{"compound": "GeSc2S4", "space_group": "I-4m2", "system": "(100) surface, 5.2 Å film", "method": "PBEsol", "specific surface energy [J/m^2]": 0.32}
{"compound": "Zn5S2Se2Te(100)", "space_group": "Imm2", "system": "8.0 Å film", "method": "r²SCAN", "specific surface energy [J/m^2]": 0.40}
{"compound": "CdBiS2Br", "space_group": "C2/m", "system": "(100) surface, 19.9 Å film", "method": "r²SCAN", "specific surface energy [J/m^2]": 0.40}
{"compound": "GaAlO3", "space_group": "R-3", "system": "(0001) surface, 13.3 Å film", "method": "LDA", "remark": "doubtful: it includes the strain energy of another functional's geometry", "specific surface energy [J/m^2]": 1.31}
{"compound": "RbPb2AsBr2", "space_group": "P-6m2", "system": "(11-20) surface, 6.4 Å film", "method": "PBEsol", "specific surface energy [J/m^2]": 0.32}
{"compound": "rock salt ZnO(110)", "system": "10.7 Å film", "method": "PBE+D3(BJ)", "remark": "doubtful: it includes the strain energy of another functional's geometry", "specific surface energy [J/m^2]": 1.82}
{"compound": "CoNi2Si6", "space_group": "Immm", "system": "(100) surface, 3.8 Å film", "method": "vdW-DF-C09", "remark": "doubtful: it includes the strain energy of another functional's geometry", "specific surface energy [J/m^2]": 1.85}
{"compound": "Ga2Co(001)", "space_group": "P4/mmm", "system": "5.7 Å film", "method": "PBE", "specific surface energy [J/m^2]": 1.13}
{"compound": "W2MoSi6", "space_group": "Fmmm", "system": "(110) surface, 5.9 Å film", "method": "PET-MAD-S 1.6 (machine-learned potential)", "specific surface energy [J/m^2]": 2.52}
{"compound": "SnCuNi2(100)", "space_group": "Ama2", "system": "8.5 Å film", "method": "PBE", "remark": "doubtful: it includes the strain energy of another functional's geometry", "specific surface energy [J/m^2]": 1.00}
{"compound": "Al5W(10-10)", "space_group": "P6322", "system": "8.5 Å film", "method": "PET-MAD-S 1.6 (machine-learned potential)", "specific surface energy [J/m^2]": 2.21}
{"compound": "GaMnNi2(100)", "space_group": "I4/mmm", "system": "7.5 Å film", "method": "vdW-DF-C09", "remark": "doubtful: it includes the strain energy of another functional's geometry", "specific surface energy [J/m^2]": 2.52}